tetragonal intermetallic Sc4ZrAg5 (P4/mmm)
functional: MACE-MPA-0 (machine-learned potential)
ΔHf: -0.22 eV/atom

tetragonal intermetallic NbNi2 (I4/mmm), neutral Ni(Nb) center, 27-atom cell, Ni-rich
functional: mBEEF
remark: doubtful: it includes the strain energy of another functional's geometry
energy of formation: 0.67 eV